Simulation summary

## interstitial O near the monoclinic HfO2(001)/amorphous SiO2 interface, 2.3 Å into the monoclinic HfO2 from interface 2, bonded to 3 Hf at charge 0, bonded to 3 Hf at charge -2
DFT-HSE06 results
remark: one site in one model; a metastable level; the defect moves or rebonds away from this site; its depth differs with its charge; this method missed its lab check; includes rebonding
vertical level above the valence band of monoclinic HfO2, charge -1 to -2: 3.85 eV
lattice relaxation energy following the vertical -1 → -2 transition: 1.87 eV
vertical level above the valence band of monoclinic HfO2, charge -2 to -1: 0.28 eV
lattice relaxation energy following the vertical -2 → -1 transition: 1.70 eV
ΔQ between the relaxed geometries of charge states -1 and -2: 9.8 amu^½ Å